Calculations on TeP2O6ClF (P3, no. 143) with r2SCAN+rVV10 (remark: doubtful: the cell and its end members may not have kept one structure) yield an energy of mixing ΔE_mix (reference states: TeP2O6F2 and TeP2O6Cl2, both in space group P-3) of 1.749 meV per atom.